Calculated properties

| Compound | Space group | System | Functional | Remark | Result |
|---|---|---|---|---|---|
| Ga₃In₅Se₅S₃ | Cm | cadmium substitutional on indium (CdIn) (site 3 of 5), 10% Cd-doped | r2SCAN+D3(BJ) | - | lattice constant a 32.92 Å; lattice parameter b 3.875 Å; unit-cell parameter c 6.719 Å; doped-site bond distance d_avg, averaged over the 4 nearest neighbours 2.589 Å; relative variation of the volume per atom -0.921 % |
| Ru₂B₃ | P6₃/mmc | phosphorus substitutional on boron (PB) (6-fold site), substituted fraction x = 1/24 | vdW-DF3-opt1 | doubtful: it includes the strain energy of another functional's geometry | energy of substitution 0.98 eV |
| InCuPd₄ | C2/m | zinc substitutional on palladium (ZnPd) (next to 2 Cu, 3 In and 7 Pd), substituted fraction x = 1/24 | DFT (r2SCAN) | - | lattice constant a 8.878 Å; lattice parameter b 3.811 Å; unit-cell parameter c 5.666 Å; doped-site bond distance d_avg, averaged over the 12 nearest neighbours 2.770 Å; relative variation of the volume per atom -0.100 % |
| SrCaTi2O6 | I-42m | - | hybrid DFT (HSE06) | - | theoretical min. direct gap 3.605 eV |
| YPo | Fm3̄m | - | DFT (r2SCAN) | - | density of electronic states g(E) within roughly 0.4 eV on either side of the Fermi level 0.624 states/eV per atom; highest Γ-point phonon frequency of the simulation cell 146.8 cm-1 |
| BiInS | - | two-dimensional crystal | mBEEF | - | ionisation energy 5.12 eV |
| Ca₅SrSe₆ | C2/m | - | PET-OMat-S+D3(BJ) (machine-learned potential) | - | Voigt–Reuss–Hill shear modulus 33.83 GPa; VRH Young's modulus 82.50 GPa; ν (Hill average) 0.219; longitudinal sound speed in the polycrystalline material 4.832 km s⁻¹; transverse elastic wave velocity in the polycrystal 2.897 km s⁻¹; elastic Debye temperature θD 321.5 K |
| Ga₃Fe₃Mn₂ | Pmmm | neutral iron vacancy (VFe) (site 2 of 3), supercell size: 32 atoms, reference: pure elements | r2SCAN+rVV10 | - | formation energy 1.40 eV |
| GaZn₃Ca | I4mm | (100) slab, 6.3-Å-thick slab | DFT (PBEsol) | - | work function Φ 3.73 eV |
| Ni₄IrSc₅ | P4/mmm | (110) slab, 4.4-Å-thick slab | vdW-DF2 | - | work function Φ 3.60 eV |
| Y2CuNi3Ge4 | P-4m2 | neutral Ge vacancy (site 1 of 3), 30-atom cell, from the pure elements | hybrid DFT (HSE06) | doubtful: it includes the strain energy of another functional's geometry | formation energy 1.85 eV |
| Nb₂Zr₂CN₃ | R3m | - | r2SCAN+D3(BJ)-ATM | - | density of electronic states g(E) within roughly 0.2 eV on either side of the Fermi level 0.314 states/eV per atom |
| WTiO₅ | Cm | (010) slab, 5.7-Å-thick slab | PET-OMat-S (machine-learned potential) | - | E_surf 0.66 J m-2 |
| Zn₉Ca₂Sr | C2/m | sodium substitutional on calcium (NaCa), substituted fraction x = 1/6 | hybrid DFT (HSE06) | - | density of electronic states g(E) within roughly 0.4 eV on either side of the Fermi level 0.352 states/eV per atom |
| MnMgTeO₆ | P312 | neutral tellurium self-interstitial (Teᵢ), simulation box of 27 atoms | DFT (r2SCAN) | not the ground state | largest displacement of a host atom 2.104 Å |
| NiSi | Pmmn | (100) slab, 8.8-Å-thick slab | DFT (r2SCAN) | - | E_surf 1.63 J m-2 |